Calculated properties

[r2SCANh] cubic NaPbY (space group F4̄3m): calculated least direct gap = 1.30 eV, density = 5.47 g/cm³
[r2SCAN+U] monoclinic LiNi₃O₆ (space group C2/m): calculated least direct gap = 0.95 eV
[hybrid DFT (HSE06)] Cu2Pt3S4 (space group P21/c): calculated least direct gap = 1.05 eV
[HSEsol] rhombohedral KMg₄P₃ (space group R3̄m): calculated least direct gap = 2.14 eV, density = 2.09 g/cm³, energy above competing phases = 26 meV/atom
[r2SCAN+U] monoclinic Ba₃CrO₉Sn₂ (space group C2/m): calculated least direct gap = 0.73 eV
[hybrid DFT (HSE06)] rhombohedral Li₂MgO₈Ti₃ (space group R3̄m): calculated least direct gap = 4.13 eV
[hybrid DFT (HSE06)] hexagonal Cs₂O₃Th (space group P6₃/mcm): calculated least direct gap = 4.94 eV, calculated band gap with spin-orbit coupling = 4.78 eV
[hybrid DFT (HSE06)] trigonal As₂CuLi₂Sc (space group P3m1): calculated least direct gap = 1.08 eV